With MACE-MPA-0 (machine-learned potential), we obtain for SrCaAlTaO6 in F-43m (remark: doubtful: the cell and its end members may not have kept one structure) a mixing energy relative to Sr2AlTaO6 and Ca2AlTaO6 in the Fm-3m structure of 2.303 meV atom⁻¹.